Crystal, Symmetry, System, Method, Remark, Overall ΔE per removed atom [eV]
"fluorinated β-Ga2O3(010), with 11.6 F per nm²", -, "reaction Ga* + 3 F* + Ga(NMe2)3(g) → Ga vacancy + GaF2(NMe2)(g) + GaF(NMe2)2(g) at a top Ga atom (originally bonded to 3 F and 2 O), 1.37 nm² cell", r2SCAN+rVV10, "this method missed its lab check on which materials etch; the surface is metastable, as it has a lower form", 4.47
ZnF2(110) surface, -, "reaction Zn* + 2 F* + CH4(g) → Zn vacancy + ZnF(CH3)(g) + HF(g) at a top Zn atom (originally bonded to 5 F), 1.65 nm² cell", ωB97M-V//r2SCAN+rVV10, r2SCAN+rVV10 missed its lab check on which materials etch, 4.44
LiF(100) surface, -, "reaction Li* + F* + Si(CH3)3(OCH3)(g) → Li vacancy + Li(OCH3)(g) + SiF(CH3)3(g) at a top Li atom (originally bonded to 5 F), 1.18 nm² cell", rev-vdW-DF2//r2SCAN+rVV10, r2SCAN+rVV10 missed its lab check on which materials etch, 3.99
amorphous HfO2 with 6.7 F per nm², -, "reaction Hf* + 4 F* + TMEDA(g) → Hf vacancy + HfF4(TMEDA)(g) (TMEDA = tetramethylethylenediamine) at a top Hf atom (originally bonded to 5 F and 1 O), 1.19 nm² cell", HSE06-D3(BJ)//r2SCAN+rVV10, "not checked against measurements; one patch of a glass that a learned potential made; the surface is metastable, as it has a lower form", 2.06
"fluorinated ZnO(10-10) in the wurtzite structure, 11.9×10¹⁴ F/cm²", -, "reaction Zn* + 2 F* + C2H6(g) → Zn vacancy + ZnF(C2H5)(g) + HF(g) at a top Zn atom (originally bonded to 4 F and 1 O), 1.34 nm² cell", ωB97M-V//r2SCAN+rVV10, "r2SCAN+rVV10 missed its lab check on which materials etch; the surface is metastable, as it has a lower form", 3.38
AlF3 bulk phase, R-3c, etch reaction AlF3(s) + HI(g) → AlF2I(g) + HF(g), ωB97M-V//r2SCAN+rVV10, only r2SCAN+rVV10 has a lab check's verdict, 3.58
β-ZrF4(100) surface, -, "reaction Zr* + 4 F* + 2 Hdmae(g) → Zr vacancy + ZrF2(dmae)2(g) + 2 HF(g) (dmae = 2-dimethylaminoethoxide) at a top Zr atom (originally bonded to 6 F), 1.54 nm² cell", ωB97M-V//r2SCAN+rVV10, r2SCAN+rVV10 missed its lab check on which materials etch, 3.14
fluorinated monoclinic ZrO2(-111) surface at a F coverage of 18.0 nm⁻², -, "reaction Zr* + 4 F* + HI(g) → Zr vacancy + ZrF3I(g) + HF(g) at a top Zr atom (originally bonded to already come out onto the surface, 6.4 Å from its site, and has 6 F), in a rebuilt form of the surface, 1.33 nm² cell", RPBE//r2SCAN+rVV10, "r2SCAN+rVV10 missed its lab check on which materials etch; the surface has many rebuilt forms, and lower ones may exist; the surface is metastable, as it has a lower form", 1.26
fluorinated monoclinic HfO2(-111) surface at a F coverage of 18.3 nm⁻², -, "reaction Hf* + 4 F* + 2 H(Me2amd)(g) → Hf vacancy + HfF2(Me2amd)2(g) + 2 HF(g) (Me2amd = N,N'-dimethylacetamidinate) at a top Hf atom (originally bonded to already come out onto the surface, 6.3 Å from its site, and has 6 F), in a rebuilt form of the surface, 1.31 nm² cell", r2SCAN+rVV10, "this method missed its lab check on which materials etch; the surface has many rebuilt forms, and lower ones may exist; the surface is metastable, as it has a lower form", 3.50
SnF4(001) surface, -, "reaction Sn* + 4 F* + 2 pyridine(g) → Sn vacancy + SnF4(py)2(g) (py = pyridine) at a top Sn atom (originally bonded to 6 F), 1.65 nm² cell", r2SCAN+rVV10, not checked against measurements, 1.79
crystalline Co, P63/mmc, etch reaction Co(s) + Hacac(g) → Co(acac)(g) + 0.5 H2(g), RPBE//r2SCAN+rVV10, only r2SCAN+rVV10 has a lab check's verdict, 2.67
bulk NiF2, P42/mnm, etch reaction NiF2(s) + 2 HCl(g) → NiCl2(g) + 2 HF(g), HSE06-D3(BJ)//r2SCAN+rVV10, only r2SCAN+rVV10 has a lab check's verdict, 2.04
Mo(110) surface with an adatom, -, "reaction Mo* + 3 Hhfac(g) → Mo(hfac)3(g) + 1.5 H2(g) at the added Mo atom (originally bonded to 4 Mo), 1.75 nm² cell", RPBE//r2SCAN+rVV10, not checked against measurements, -1.19
YF3(010) surface, -, "reaction Y* + 3 F* + NH3(g) → Y vacancy + YF3(NH3)(g) at a top Y atom (originally bonded to 8 F), 1.66 nm² cell", RPBE//r2SCAN+rVV10, not checked against measurements, 2.39
fluorinated anatase TiO2(101) (10.3 F nm⁻²), -, "reaction Ti* + 4 F* + 2 SiCl4(g) → Ti vacancy + TiF2Cl2(g) + 2 SiFCl3(g) at a top Ti atom (originally bonded to 4 O and 2 F), 1.16 nm² cell", ωB97M-V//r2SCAN+rVV10, r2SCAN+rVV10 missed its lab check on which materials etch, 3.04
bulk LaCl3, P63/m, etch reaction LaCl3(s) + THF(g) → LaCl3(THF)(g), HSE06-D3(BJ)//r2SCAN+rVV10, only r2SCAN+rVV10 has a lab check's verdict, 2.33